interface of Al₀.₅In₀.₅As with Al₀.₃₁₂₅In₀.₆₈₇₅As on a (001) InP substrate
functional: HSE06 + SOC
electron barrier from the first layer into the second: -0.258 eV
hole barrier from the first layer into the second: -0.168 eV
computed first layer's gap: 1.43 eV
computed second layer's gap: 1.00 eV

interface of Al₀.₄₃₇₅In₀.₅₆₂₅As with Ga₀.₆₈₇₅In₀.₃₁₂₅As on a (001) InP substrate
functional: HSE06 + SOC
electron barrier from the first layer into the second: -0.411 eV
hole barrier from the first layer into the second: -0.293 eV
computed first layer's gap: 1.29 eV
computed second layer's gap: 0.589 eV

interface of Cd₀.₅₆₂₅Zn₀.₄₃₇₅Se with Zn₀.₄₃₇₅Cd₀.₃₁₂₅Mg₀.₂₅S₀.₃₇₅Se₀.₆₂₅ on a (001) InP substrate
functional: HSE06 + SOC
electron barrier from the first layer into the second: 0.343 eV
hole barrier from the first layer into the second: 0.298 eV
computed first layer's gap: 1.68 eV
computed second layer's gap: 2.33 eV

interface of CdSe with CdS on a (110) CdS₀.₅Se₀.₅ substrate
functional: HSE06 + SOC
electron barrier from the first layer into the second: 0.00914 eV
hole barrier from the first layer into the second: 0.574 eV
computed first layer's gap: 1.35 eV
computed second layer's gap: 1.94 eV

interface of In₀.₁₂₅Al₀.₃₁₂₅Ga₀.₅₆₂₅As₀.₃₇₅P₀.₆₂₅ with Al₀.₀₆₂₅Ga₀.₉₃₇₅P₀.₈₇₅Sb₀.₁₂₅ on a (001) GaAs substrate
functional: HSE06 + SOC
electron barrier from the first layer into the second: -0.0909 eV
hole barrier from the first layer into the second: -0.291 eV
computed first layer's gap: 1.90 eV
computed second layer's gap: 1.51 eV

AgNbO3/NaNbO3 on NaNbO3(001)
functional: a dielectric-dependent hybrid + SOC
remark: this method failed a lab check: barrier for electrons
electron barrier from the first layer into the second: 0.322 eV

interface of Ga₀.₆₈₇₅Al₀.₃₁₂₅As with GaP₀.₁₈₇₅As₀.₈₁₂₅ on a (001) GaAs substrate
functional: HSE06 + SOC
electron barrier from the first layer into the second: -0.138 eV
hole barrier from the first layer into the second: -0.120 eV
computed first layer's gap: 1.72 eV
computed second layer's gap: 1.46 eV

interface of Ge₀.₄₃₇₅Si₀.₅₆₂₅ with Ge on a (001) Si₀.₂₅Ge₀.₇₅ substrate
functional: HSE06 + SOC
electron barrier from the first layer into the second: 0.352 eV
hole barrier from the first layer into the second: -0.447 eV
computed first layer's gap: 0.798 eV
computed second layer's gap: 0.704 eV